First-principles data

| formula | case | functional | remark | result |
|---|---|---|---|---|
| SnO2 (P42/mnm) heavily doped with Se to 1.1×10²¹ cm⁻³ (4.17% substitution of Sn) | periodic array of neutral dopants, at the undoped r2SCAN lattice, no spin-orbit coupling | LAK on r2SCAN geometries | not checked against measurements | theoretical average position of the impurity-derived gap band with respect to the valence band top 0.66 eV; theoretical lower edge of the in-gap impurity band relative to the VBM 0.43 eV; theoretical in-gap impurity band top (VBM = 0) 0.72 eV; occupancy of the in-gap impurity band 100 %; Se-projected weight of the in-gap impurity band 19 %; contribution of the atoms neighboring Se to the in-gap impurity band 58 % |
| gas-phase formation of CoCl(CO)3 and BCl2CH2CHCH2 from Co(CH2CHCH2)(CO)3 and BCl3 via ligand exchange | - | ωB97X-D3(BJ) | - | reacting Co-C bond length in reactant 1 1.99 Å; MBO(Co–C) for the reacting bond in the first reactant 1.93; Co partial charge in the first reactant (Hirshfeld scheme) -0.02 e; r(B-Cl) for the reacting bond of reactant 2 1.74 Å; B–Cl Mayer bond order in the second reactant (reacting bond) 1.33; q_Hirshfeld(B) in reactant 2 0.16 e |